compound; method; remark; activation barrier from the separately adsorbed reactants [eV]
reaction CH3CO* + O* → CH2CO* + OH* on the Ru(0001) surface; rev-vdW-DF2; "this method missed its lab check; the barrier may be too low, as DFT didn't follow the whole path"; 1.41